| Crystal | System | Method | Remark | Mo 3d5/2 core-level binding energy (CLBE, Fermi-level reference, aligned to one measured peak) [eV] | Mo 3d5/2 core-level shift with respect to the substrate line [eV] | Initial-state contribution to the Mo 3d5/2 core-level shift relative to the substrate peak [eV] | Mo 3d5/2 final-state shift vs. the substrate line [eV] |
|---|---|---|---|---|---|---|---|
| Mo(110)-(2×1) with 0.5 ML of O in threefold hollow sites | surface Mo atom (bonded to O and 10 Mo, and to 2 O and Ru of the adsorbate; 1.0 Å below the adsorbate-free surface's top heavy atom) beside reacted RuO4 (split into O3Ru (on Mo) and O (on Mo)), coverage 0.89 per nm² | r2SCAN ΔSCF on r2SCAN+rVV10 geometries | its lab check passed, but had no case like this; other products may be lower | 228.42 | 0.53 | 0.58 | -0.05 |